crystal & symmetry & system & functional & remark & net spin magnetisation per cell [μB] & largest single-site spin moment (m$_{max}$) [μB] \\
\hline
rhombohedral ordered Ga$_{0.875}$Al$_{0.125}$As$_{0.875}$Sb$_{0.125}$ & R3m & neutral Ga-site vacancy (site 7 of 7), 48-atom cell & GGA-PBEsol & doubtful & 0.157 & 0.018 \\